Simulation summary

compound  space group  case  functional  remark  density of states N(E) averaged over approximately E_F ± 0.2 eV [states/eV per atom]
C15 YAl2  -  on the lattice of CaAl2  AM05  -  0.597
WSiC2  P63mc  at 5 GPa  DFT-PBEsol  -  0.456
Sc2Pb  P63/mmc  -  DFT-PBE  -  1.684
L12 Au3Cu  -  +1% biaxial strain in the (001) plane  PBEsol+D3(BJ)  doubtful  0.238